Calculated properties

crystal, case, method, remark, result
bare monoclinic HfO2(-111) substrate, "ordered monolayer of the carboxylic acid C12H22O2 (R-COOH → RCOO* + H*, R = undec-10-enyl, H* on a surface anion), 2-molecule cell, 4.58 molecules/nm²", optB88-vdW on rev-vdW-DF2 geometries, this kind of calculation missed its lab check; such changes were mostly too negative, "change in work function on coating (the step in the vacuum level, with no band bending) -1.23 eV"
unmodified TiN (100) surface, "ordered monolayer of the carboxylic acid C5H10O2 (R-COOH → RCOO* + ½ H2, R = butyl), 1-molecule cell, 3.74 molecules/nm²", optB88-vdW on rev-vdW-DF2 geometries, this kind of calculation missed its lab check; such changes were mostly too negative; noisy by about 0.05 eV, change in work function on coating 0.20 eV
bare Ru(0001), "ordered monolayer of the phosphonic acid C2H7O3P (R-PO(OH)2 → RPO3H* + ½ H2, R = ethyl), 4.54 molecules per nm², 2 per cell", r2SCAN+rVV10 on rev-vdW-DF2 geometries, this kind of calculation missed its lab check; such changes were mostly too negative, change in work function on coating -2.71 eV
bare rutile TiO2(110), "ordered monolayer of the thiol C12H26S (R-SH → RS* + H*, R = dodecyl, H* on a surface anion), 2-molecule cell, 5.23 molecules/nm²", r2SCAN+rVV10 on rev-vdW-DF2 geometries, "this kind of calculation missed its lab check; sensitive to the slab's thickness; such changes were mostly too negative; not every molecule is bonded to the surface; protons moved, so the layer isn't quite the equation's product", "change in work function on coating (the step in the vacuum level, with no band bending) -0.83 eV"
unmodified Cu2O (111) surface, "ordered monolayer of the sulfonic acid C8H18O3S (R-SO3H → RSO3* + H*, R = octyl, H* on a surface anion), 1-molecule cell, 3.23 molecules/nm²", BEEF-vdW on rev-vdW-DF2 geometries, this kind of calculation missed its lab check; such changes were mostly too negative; a non-stoichiometric surface may be more stable; includes a rearrangement of the surface, "change in work function on coating (the step in the vacuum level, with no band bending) -0.66 eV"
"4H-SiC(0001), with one OH on each top Si atom", "ordered monolayer of the silanetriol C12H28O3Si (O-H* + R-Si(OH)3 → O-Si(OH)2R* + H2O, R = dodecyl), 2-molecule cell, 3.49 molecules/nm²", r2SCAN+rVV10 on rev-vdW-DF2 geometries, this kind of calculation missed its lab check; on the hexagonally stacked one of this polytype's two terraces; such changes were mostly too negative; the silanes aren't cross-linked, "change in work function on coating (the step in the vacuum level, with no band bending) 1.02 eV"
(100) face of bare copper, "ordered monolayer of the phosphonic acid C18H39O3P (R-PO(OH)2 → RPO3* + H2, R = octadecyl), 2-molecule cell, 5.26 molecules/nm²", BEEF-vdW on rev-vdW-DF2 geometries, this kind of calculation missed its lab check; such changes were mostly too negative, change in work function on coating 0.55 eV
clean α-Al2O3(0001) surface, "ordered monolayer of the thiol C12H10S (R-SH → RS* + H*, R = biphenyl-4-yl, H* on a surface anion), 2-molecule cell, 5.11 molecules/nm²", BEEF-vdW on rev-vdW-DF2 geometries, this kind of calculation missed its lab check; such changes were mostly too negative, "change in work function on coating (the step in the vacuum level, with no band bending) 0.69 eV"
bare monoclinic ZrO2(-111), "ordered monolayer of the thiol C6H6S (R-SH → RS* + H*, R = phenyl, H* on a surface anion), 4.51 molecules per nm², 2 per cell", BEEF-vdW on rev-vdW-DF2 geometries, "this kind of calculation missed its lab check; such changes were mostly too negative; protons moved, so the layer isn't quite the equation's product", "change in work function on coating (the step in the vacuum level, with no band bending) -0.92 eV"
bare Rh(111), "ordered monolayer of the phosphonic acid C12H27O3P (R-PO(OH)2 → RPO3H* + ½ H2, R = dodecyl), 4.6 molecules per nm², 2 per cell", BEEF-vdW on rev-vdW-DF2 geometries, this kind of calculation missed its lab check; such changes were mostly too negative, change in work function on coating -1.61 eV
Si(111) with every atop Si site capped by one H atom, "ordered monolayer of the alkene C14H12 (Si-H* + R-CH=CH2 → Si-CH2CH2R*, R = biphenyl-4-yl), 2-molecule cell, 3.91 molecules/nm²", BEEF-vdW on rev-vdW-DF2 geometries, this kind of calculation missed its lab check; such changes were mostly too negative, "change in work function on coating (the step in the vacuum level, with no band bending) -0.46 eV"
(110) face of bare molybdenum, "ordered monolayer of the thiol C12H10S (R-SH → RS* + ½ H2, R = biphenyl-4-yl), 1-molecule cell, 3.58 molecules/nm²", rev-vdW-DF2, this kind of calculation missed its lab check; such changes were mostly too negative, change in work function on coating -1.21 eV